Computed values

OH-terminated amorphous Al2O3 (7.2 OH nm⁻²), reaction [C2H5S]* + MoO2Cl2 → Cl* + [C2H5S]MoO2Cl at a full inhibitor layer of ethanethiol (bound by EtSH + OH* → C2H5S* + H2O; 4.5 per nm²), less one molecule per cell,, A = 1.11 nm² per cell by r2SCAN+rVV10 (remark: not checked against measurements; one patch of a glass that a learned potential made; the slab has a lower form) => transition-state energy (relative to the separated reactants) -0.59 eV, activation barrier (from the adsorbed state) 0.59 eV, reaction energy (from the separated reactants to the adsorbed products) -1.20 eV, reaction energy (from the separated reactants to the separated products) -0.35 eV
bare Ru(0001), reaction Ru(cymene)(chd) → C16H21Ru* + H* (by C-H scission; Ru(cymene)(chd) = (1,3-cyclohexadiene)(p-cymene)ruthenium) at a full inhibitor layer of bis(dimethylamino)dimethylsilane (bound by SiMe2(NMe2)2 → SiC6H17N2* + ½ H2; 1.9 per nm²), 1.57 nm² cell by optB88-vdW//r2SCAN+rVV10 (remark: not checked against measurements; an unconfirmed saddle; the inhibitors move aside, over an unknown barrier) => transition-state energy (relative to the separated reactants) 1.35 eV, activation barrier (from the adsorbed state) 2.31 eV, shift of the transition-state energy by the inhibitor (inhibited less uninhibited surface, each at its best site) 3.09 eV
methylated amorphous SiO2 (a model of SiOCH), with 2.8 Si-CH3 and 1.4 OH per nm², reaction [C2H3O2]* + Ru(tmm)(CO)3 → [C2H3O2]Ru(tmm)(CO)2* + CO (Ru(tmm)(CO)3 = tricarbonyl(trimethylenemethane)ruthenium) at a full inhibitor layer of acetic acid (bound by AcOH + OH* → C2H3O2* + H2O; 0.7 per nm²), 1.45 nm² cell by ωB97M-V//r2SCAN+rVV10 (remark: not checked against measurements; an unconfirmed saddle; one patch of a glass that a learned potential made; the slab may have a lower form) => transition-state energy (relative to the separated reactants) 1.37 eV, activation barrier (from the adsorbed state) 1.93 eV
clean (110) facet of W, reaction WCl5 → WCl5* (between the inhibitors) at a full inhibitor layer of butanethiol (bound by BuSH → C4H9* + S* + ½ H2; 2.7 per nm²), A = 1.48 nm² per cell by optB88-vdW//r2SCAN+rVV10 (remark: not checked against measurements; the inhibitors move aside, over an unknown barrier; the top may be a constrained point on the way into the layer) => transition-state energy (relative to the separated reactants) -1.20 eV
NH2/NH-terminated amorphous Si3N4 (4.3 NH2/nm², 4.3 NH/nm²), reaction [C4H10N]H* + Hf(NMe2)4 → [C4H10N]Hf(NMe2)3* + HNMe2 (Hf(NMe2)4 = tetrakis(dimethylamido)hafnium) at a full inhibitor layer of butylamine (bound by BuNH2 → C4H11N*; 1.7 per nm²), less one molecule per cell,, A = 1.16 nm² per cell by ωB97M-V//r2SCAN+rVV10 (remark: not checked against measurements; its edge-sharing tetrahedra may be unusually reactive; one patch of a glass that a learned potential made; the slab has a lower form) => transition-state energy (relative to the separated reactants) -0.67 eV, activation barrier (from the adsorbed state) 1.12 eV, reaction energy (from the separated reactants to the adsorbed products) -1.69 eV, reaction energy (from the separated reactants to the separated products) -0.17 eV
OH-terminated amorphous HfO2 (6.7 OH nm⁻²), reaction [C4H9O3P]H* + Hf(OtBu)4 → [C4H9O3P]Hf(OtBu)3* + tBuOH (Hf(OtBu)4 = tetrakis(tert-butoxo)hafnium) at a full inhibitor layer of butylphosphonic acid (bound by BuPO3H2 + OH* → PC4H10O3* + H2O; 3.3 per nm²), less one molecule per cell,, A = 1.19 nm² per cell by r2SCAN+rVV10 (remark: not checked against measurements; one patch of a glass that a learned potential made) => transition-state energy (relative to the separated reactants) -0.48 eV